## ordered Sr0.5Ca0.5O (I41/amd, #141)
vdW-DF-C09 results
remark: without LO-TO splitting
highest Γ-point phonon frequency: 363 cm⁻¹

## CoPdAg2In (P3m1, #156)
PET-OMat-S (machine-learned potential) results
remark: without LO-TO splitting
highest Γ-point phonon frequency: 198 cm⁻¹

## ordered Sn0.125Si0.375Ge0.5 (R3m, #160)
r²SCAN results
remark: without LO-TO splitting
highest Γ-point phonon frequency: 404 cm⁻¹

## Ni2CuAl3 (Cmmm, #65)
GAM results
remark: without LO-TO splitting
highest Γ-point phonon frequency: 348 cm⁻¹